Formula; System; Functional; Remark; Result
Cd-doped InAlP2 (P-4m2, 1.4×10²¹ cm⁻³, 12.5% of Al sites substituted); ordered alloy supercell, periodic charge-neutral doping, pristine r2SCAN lattice constants; DFT-r2SCAN; the same calculation in HSE06 missed its lab check; change from spin-orbit coupling in the optical effective mass (undoped host with as many holes in rigid bands) 4 %
ZnO:V (P63mc, [V] = 2.6×10²¹ cm⁻³, 6.25% of Zn sites); periodic dopants in the neutral charge state, lattice vectors of the r2SCAN-relaxed undoped host; DFT-r2SCAN; the same calculation in HSE06 missed its lab check; change from spin-orbit coupling in the optical effective mass (undoped host with as many electrons in rigid bands) 0.0 %